DFT results

## AgCoF4 in Cmmm
r²SCAN+U results
remark: elastically unstable
density: 4.87 g/cm³